Calculated properties

r2SCAN+rVV10 run on hexagonal WB₂(101̄2)/cubic PbS(100) (remark: this method failed a lab check: work of separation) finished: work per unit area to separate the interface into two free surfaces = 1.53 J/m^2
r2SCAN+rVV10 run on bcc K(110)/orthorhombic NiSi(001) finished: work per unit area to separate the interface into two free surfaces = 1.15 J/m^2, shortest interatomic distance across the interface = 2.98 Å, work function of K minus that of NiSi = -2.17 eV
r2SCAN+rVV10 run on bcc W(110)/cubic Ge(110) (remark: this method failed a lab check: work of separation) finished: work per unit area to separate the interface into two free surfaces = 3.67 J/m^2
r2SCAN run on tetragonal Zr₃Re₃OsBe₂ (P4₃22) finished: bulk modulus K = 207 GPa
r2SCAN+rVV10 with HSE06 band edges run on monoclinic MoO₂(010)/SnSe(100) [Pnma] (remark: this method failed a lab check: a barrier's change between two metals on one substrate) finished: n-type Schottky barrier = 1.01 eV, p-type Schottky barrier = -0.0239 eV
r2SCAN+rVV10 run on Fm-3m Na2S(111) on Fm-3m Li2Te(111) finished: work per unit area to separate the interface into two free surfaces = 0.731 J/m^2, shortest interatomic distance across the interface = 2.40 Å, interfacial dipole shift = -0.914 eV
rev-vdW-DF2 run on trigonal Sc₃N₂ (P3̄m1) finished: crystallographic density D_x = 3.87 g/cc, energy above the lowest-energy combination of other phases = 5 meV/atom, D(E_F) = 0.32 per eV per atom
r2SCAN+rVV10 with HSE06 band edges run on Fm-3m NaF(100) on R-3m RbLuSe2(10-14) finished: VBO (NaF relative to RbLuSe₂) = -5.09 eV, CBO (NaF relative to RbLuSe₂) = 1.09 eV
r2SCAN+rVV10 run on Fm-3m CdF2(110) on Pna21 CdP2(110), fit 2 finished: work per unit area to separate the interface into two free surfaces = 0.921 J/m^2, shortest interatomic distance across the interface = 2.28 Å, interfacial dipole shift = -0.420 eV
r2SCAN+rVV10 run on hexagonal WS₂(0001)/tetragonal GeO₂(110) finished: work per unit area to separate the interface into two free surfaces = 0.360 J/m^2, shortest interatomic distance across the interface = 3.02 Å, interfacial dipole shift = -0.209 eV
r2SCAN+rVV10 run on cubic PbTe(100)/eulytite-type Bi₄Ge₃O₁₂(100) finished: work per unit area to separate the interface into two free surfaces = 0.751 J/m^2, shortest interatomic distance across the interface = 2.29 Å, interfacial dipole shift = -1.02 eV
r2SCAN+rVV10 with HSE06 band edges run on monoclinic Ga₂O₃(100) on tetragonal SnO₂(101) finished: VBO (Ga₂O₃ relative to SnO₂) = 0.0917 eV, CBO (Ga₂O₃ relative to SnO₂) = 1.41 eV